At the HSE06 level, As1 Ga4 P2 Sb1 (I4̄) shows a calculated bandgap energy of 1.52 eV.
According to HSE06, Be3 Ga2 O18 Si6 (P6/mcc) has a calculated bandgap energy of 6.73 eV.
At the HSE06 level, La2 O7 Ti2 (Cmc2₁) shows a calculated bandgap energy of 4.54 eV. In the lab, La2 O7 Ti2 (monoclinic perovskite, P21) shows a band gap of 3.8 eV.
At the r²SCANh level, Ag2 Cd1 Se3 Si1 Te1 (Cm) shows a calculated bandgap energy of 1.23 eV.
At the r²SCAN+U+rVV10 level, Cu2 O9 Si4 (P2₁/c) shows a calculated bandgap energy of 2.70 eV.
According to HSE06, As1 Co1 Sb1 (P2₁/c) has a calculated bandgap energy of 0.11 eV.
According to r²SCAN+rVV10, C24 Ca3 F2 (P6/mmm) has a calculated bandgap energy of 0.00 eV.
At the evGW0 level, Ge1 Mg18 S13 Se6 (R3̄) shows a calculated bandgap energy of 3.61 eV.
At the r2SCAN level, C8 Lu1 O8 Zr12 (R3̄m) shows a calculated bandgap energy of 0.00 eV.
At the r2SCAN level, ZnF₂·H₂O (Cmcm) shows a calculated bandgap energy of 4.77 eV.
According to HSE06, B2 Ba1 Cu1 O5 (C2) has a calculated bandgap energy of 3.88 eV.
At the HSE06 level, K1 P1 Zn1 (P6₃/mmc) shows a calculated bandgap energy of 1.69 eV.
According to r2SCAN, Nb1 O4 Ti1 (P2₁) has a calculated bandgap energy of 0.00 eV.
According to HSE06, Ni3 O4 Zn1 (I4/mmm) has a calculated bandgap energy of 3.84 eV.
According to PBE0, B2 O3 (Pbcn) has a calculated bandgap energy of 11.34 eV. When B2 O3 (amorphous) is measured, the optical gap is 7.2 eV.
According to HSE06, EuTiW17S35 (P3m1) has a calculated bandgap energy of 0.07 eV.